First-principles data

tin disulfide [Fd-3m], interstitial S (S_i), growth conditions giving the lowest defect formation energy | r2SCAN with HSE06 band edges (remark: further charges may be stable) | defect formation energy at the valence band maximum (q = +4) -1.33 eV | defect formation energy at the valence band maximum (q = +3) -0.99 eV | defect formation energy at the valence band maximum (q = +2) -0.56 eV | defect formation energy at the valence band maximum (q = +1) 0.34 eV | defect formation energy at the valence band maximum (q = 0) 1.26 eV | defect formation energy at the valence band maximum (q = -1) 4.33 eV
antifluorite distrontium silicide(110) surface, Sr2Si termination above Sr2Si, from the bulk band edges | HSE06 | ionization energy 3.35 eV
CsTmZnSe3 [Cmcm], Mg on Tm's site | r2SCAN+rVV10 with HSE06 band edges (remark: further charges may be stable) | unpaired electron count excluding 4f shells at charge 0 1 | unpaired electron count excluding 4f shells at charge -1 0.00
WSe2 [P63/mmc], Pt migration by the interstitial mechanism, bulk 2H, charge 0 | HSE06 | migration barrier in the (0 0 1) plane 1.14 eV
In2Sr3P4 [Pnnm], antisite In on the Sr sublattice (In_Sr), 2a site at (0, 0, 0) | HSE06 (remark: further charges may be stable) | transition level ε(0/+1) measured from the VBM 0.96 eV | donor ionization energy (0/+1) 0.37 eV | acceptor ionization energy (-1/0) 1.13 eV | transition level ε(-1/0) measured down from the CBM 0.20 eV
baddeleyite (zirconia), Ga–Mg complex (Ga_Zr–Mg_Zr) | HSE06 (remark: the host may rearrange around Ga_Zr–Mg_Zr(0); shallow levels aren't counted) | maximum stable defect charge q 0 e
Zn2Si2AsP3(11-1) surface [C2], ZnP termination above SiP, from the bulk band edges | r2SCAN | electron affinity χ 3.99 eV
CuCaSrSi3(111) surface [Fmmm], CuSi termination above SrCa | r2SCAN | vertical relaxation of surface copper (negative towards the centre of the slab) -0.37 Å | vertical relaxation of surface silicon (negative towards the centre of the slab) 0.03 Å